Computed values

Task: estimate the PBEsol+DMFT result for cobalt platinum palladium germanide (CoPt2PdGe4) in Pm, monoclinic.
Answer: maximum long-time d-shell magnetic moment in the paramagnetic phase 0.178 μB, largest instantaneous d-shell moment m_inst 1.377 μB and effective mass enhancement 1.192

Task: estimate the PBEsol+DMFT result for intermetallic Mn3IrCu2Al3 in P-62m, hexagonal (under an applied pressure of 12 GPa).
Answer: maximum long-time d-shell magnetic moment in the paramagnetic phase 3.171 μB and largest instantaneous d-shell moment m_inst 3.394 μB

Task: estimate the PBEsol+DMFT result for Tl2CoSnTe4 in I-42m.
Answer: maximum long-time d-shell magnetic moment in the paramagnetic phase 2.849 μB and largest instantaneous d-shell moment m_inst 2.890 μB

Task: estimate the PBEsol+DMFT result for PtS2Se2V in Pm, monoclinic.
Answer: maximum long-time d-shell magnetic moment in the paramagnetic phase 1.045 μB, largest instantaneous d-shell moment m_inst 1.966 μB and effective mass enhancement 2.640

Task: estimate the PBEsol+DMFT result for intermetallic NbAg5 in P4/mmm, tetragonal (in the unit cell of ZrAg5).
Answer: maximum long-time d-shell magnetic moment in the paramagnetic phase 0.259 μB, largest instantaneous d-shell moment m_inst 1.835 μB and effective mass enhancement 1.123

Task: estimate the PBEsol+DMFT result for barium cobalt platinum nitride (Ba2CoPtN) in P4/mmm, tetragonal (under an applied pressure of 4 GPa).
Answer: maximum long-time d-shell magnetic moment in the paramagnetic phase 1.497 μB and largest instantaneous d-shell moment m_inst 1.891 μB

Task: estimate the PBEsol+DMFT result for lead manganese zinc fluoride (PbMnZnF6) in P312, trigonal (in the unit cell of BaMnZnF6).
Answer: maximum long-time d-shell magnetic moment in the paramagnetic phase 4.922 μB and largest instantaneous d-shell moment m_inst 4.930 μB

Q: What does PBEsol+DMFT give for tantalum manganese gallium carbide (TaMnGaC) in P-6m2, hexagonal?
A: The maximum long-time d-shell magnetic moment in the paramagnetic phase is 0.622 μB, the largest instantaneous d-shell moment m_inst is 2.013 μB and the effective mass enhancement is 1.692.

Q: What does PBEsol+DMFT give for V2AlN in P63/mmc?
A: The maximum long-time d-shell magnetic moment in the paramagnetic phase is 0.205 μB, the largest instantaneous d-shell moment m_inst is 1.839 μB and the effective mass enhancement is 1.324.

Task: estimate the PBEsol+DMFT result for intermetallic FeNi2Ga in I4/mmm, tetragonal (in the unit cell of FePt2Ga).
Answer: maximum long-time d-shell magnetic moment in the paramagnetic phase 2.647 μB and largest instantaneous d-shell moment m_inst 2.816 μB

Q: What does PBEsol+DMFT give for intermetallic Ni7Sn in P-6m2, hexagonal (ε_biax = -1.2% in the (0001) plane)?
A: The maximum long-time d-shell magnetic moment in the paramagnetic phase is 0.319 μB, the largest instantaneous d-shell moment m_inst is 1.042 μB and the effective mass enhancement is 2.052.

Q: What does PBEsol+DMFT give for zinc copper aluminum oxide (ZnCuAl4O8) in F-43m, cubic (under an applied pressure of 4 GPa)?
A: The maximum long-time d-shell magnetic moment in the paramagnetic phase is 0.945 μB and the largest instantaneous d-shell moment m_inst is 0.974 μB.